First-principles data

HSE06 predicts that Y on Si's site in diamond cubic Si (Fd-3m) (net spin 0 μB at charge +1 and 1 μB at charge 0) (remark: such energies were too low in their lab check) has a vertical emission energy if radiative (electron capture at charge +1) of 0.74 eV and a vertical photoionization energy (hole release from charge +1) of 0.40 eV. r2SCAN+rVV10 predicts that the reaction F(g) → F(surface) on Cu(110) + 8.4 F/nm² (adsorbed on the bare surface) (lateral cell area of 0.72 nm²) (remark: this method missed its lab check) has a mean reaction energy (from zero up to this coverage) of -4.12 eV. r2SCAN+rVV10 gives an F atom (bonded to Cl; accepting an H bond from N; one of 3 alike) of intact adsorbed ClF3 on amorphous Si3N4 with NH2 and NH surface densities of 4.3 and 4.3 nm⁻², respectively (surface concentration Γ = 0.86 nm⁻²) (remark: one small patch, and a learned potential made the glass; the surface is metastable, as it has a lower form; at best metastable, as a reacted form is lower) a bond length F-Cl of 1.81 Å, a hydrogen-bond length from H to its acceptor (accepted from N) of 1.96 Å and a height above the adsorbate-free surface's top heavy atom of 1.0 Å. r2SCAN+rVV10 gives the reaction Ni(CNCH3)2* + 2 Cl* → Ni vacancy + NiCl2(CNCH3)2(g) at a top Ni atom (originally bonded to 5 Cl) on NiCl2(10-14) (lateral cell area of 1.44 nm²) (remark: not checked against measurements; another spin state is close in energy) a desorption energy of the etch product of 2.54 eV. r2SCAN predicts that an O atom (bonded to 2 In and 1 Zn; 3.15 Å from the defect) at an O vacancy holding one H (charge +1; as H on metal; the missing O was bonded to 1 Ga and 2 Zn; nearest metals Ga at 1.8 Å, Zn at 2.0 Å, Zn at 2.3 Å, Zn at 2.9 Å and Zn at 3.2 Å) in a-In–Ga–Zn–O with cation ratio In:Ga:Zn = 5:1:3 (remark: not checked against measurements; a learned potential made the glass; without the cell's charged background, about 0.2 eV higher per unit of positive charge; with the core hole its sign may differ) has an initial-state O 1s binding-energy shift (relative to its element's mean in the defect-free film) of -0.11 eV and an initial-state O 1s binding-energy shift (relative to the same atom without the defect) of 0.18 eV. LAK ΔSCF on r2SCAN geometries predicts that an O atom (neighbours Ga at 1.96 Å (which has 4 O), Zn at 2.04 Å (4 O), Zn at 2.05 Å (4 O), In at 2.12 Å (5 O); 2.32 Å from the defect) at an O vacancy (charge +2; the missing O was bonded to 2 In and 1 Zn; nearest metals Zn at 2.0 Å, In at 2.5 Å, In at 2.6 Å, Zn at 2.8 Å and Zn at 3.0 Å) in amorphous InGaZnO4 (cooled at 270 K/ps) (remark: not checked against measurements; a learned potential made the glass; includes a lasting rearrangement of the glass; without the cell's charged background, about 0.2 eV higher per unit of positive charge) has a core-level O 1s binding-energy shift (relative to its element's mean in the defect-free film) of 0.76 eV. PBEsol (partly with r2SCAN force constants) + T-matrix and Boltzmann transport predicts that interstitial B in C (Fd-3m) (neutral, 1 unpaired electron) (remark: the same calculation in r2SCAN missed its lab check; leaves out scattering by the defect's spin or reorientation; from a small supercell, whose images affect the defect strongly) has a threshold defect concentration (lowering the lattice thermal conductivity at 300 K by 10%) of 1.8e+18 cm⁻³ and a threshold defect concentration (lowering the lattice thermal conductivity at 300 K by 50%) of 2.4e+19 cm⁻³. r2SCAN+rVV10 predicts that wurtzite Zn0.67Mg0.33O doped with Sn (2.08% of cation sites), charge-compensated by cation vacancies (2.08% of cation sites) (stress-free, Zn30Mg16SnO48 SQS supercell, one configuration) (remark: not checked against measurements; linear only in small strains) has a longitudinal sound speed along c at open circuit of 6.06 km/s.